DFT results

According to HSE06 (our DFT code, unrelaxed, spin orbit: False), the Sb-on-Si defect in atomic layer 3 (site 1, next to 4 Si atoms) of the Si/amorphous Ti$_{0.50}$Si$_{0.50}$ junction, sample 17 has an E$_{seg}$ (bulk → site) of -0.25 eV and a shift in the Schottky barrier for electrons of -0.582 eV. According to HSE06 + SOC, a substitutional aluminum impurity at the a-Ti$_{0.50}$(Si,Ge)0.50-on-Si$_{0.5}$Ge$_{0.5}$ contact (sample 3, atomic plane 3, Si site 1, first shell of 2 Ge and 2 Si) has an E$_{seg}$ (bulk → site) of -0.71 eV and a shift in the Schottky barrier for electrons of 0.242 eV. At the r2SCAN (VASP, relaxed, k points: 4) level, a substitutional phosphorus impurity at the a-Ti$_{0.33}$(Si,Ge)0.67-on-Si$_{0.5}$Ge$_{0.5}$ contact (sample 2, atomic plane 1, Si site 1, first shell of 2 Ge and 2 Si) shows an E$_{seg}$ (bulk → site) of -0.93 eV, a shift in the Schottky barrier for electrons of -0.233 eV and a dopant-induced volume change ΔV of -1.36 Å³. At the HSE06 + SOC level, S for Si in plane 4 (site 6, with 4 Si as neighbours) at a contact of amorphous Ti0.50Si0.50 on Si, wide sample 8 shows an E$_{seg}$ (bulk → site) of -1.63 eV and a shift in the Schottky barrier for electrons of -0.460 eV. At the HSE06 (VASP, unrelaxed, k points: 2) level, P substituting for Si in atomic layer 2 of the interface between amorphous Ti$_{0.50}$Si$_{0.50}$ and Si (site 2, coordinated by 1 Ti and 4 Si, sample 26) shows an E$_{seg}$ (bulk → site) of -0.37 eV and a shift in the Schottky barrier for electrons of -0.142 eV. According to HSE06 (our DFT code, unrelaxed, k points: 2), B in a void of the film (site 2, with 3 Ti, 2 Ge and 4 Si as neighbours) at a contact of amorphous Ti0.50(Si,Ge)0.50 on Si0.5Ge0.5, sample 16 has an E$_{seg}$ (bulk → site) of -0.43 eV and a shift in the Schottky barrier for electrons of -0.270 eV. According to PET-MAD (a learned potential, unrelaxed), In for Si in the film (site 22, with 8 Ti and 2 Si as neighbours) at a contact of amorphous Ti0.50Si0.50 on Si, wide sample 4 has an E$_{seg}$ (bulk → site) of 0.27 eV. At the HSE06 + SOC level, the As-on-Si defect in atomic layer 5 (site 1, next to 4 Si atoms) of the Si/amorphous Ti$_{0.50}$Si$_{0.50}$ junction, sample 11 shows an E$_{seg}$ (bulk → site) of -0.31 eV and a shift in the Schottky barrier for electrons of -0.656 eV. According to HSE06 + SOC, interstitial sulfur occupying a film void with 1 Ti, 3 Ge and 3 Si neighbours (site 1) in wide model 3 of the amorphous Ti$_{0.50}$(Si,Ge)0.50-on-Si$_{0.5}$Ge$_{0.5}$ contact has an E$_{seg}$ (bulk → site) of -2.37 eV and a shift in the Schottky barrier for electrons of -0.07 eV. At the r2SCAN (our DFT code, on VASP's structure) level, Ga for Si in plane 1 (site 1, with 3 Ti, 2 Ge and 1 Si as neighbours) at a contact of amorphous Ti0.62(Si,Ge)0.38 on Si0.5Ge0.5, sample 3 shows an E$_{seg}$ (bulk → site) of -0.57 eV and a shift in the Schottky barrier for electrons of -0.025 eV.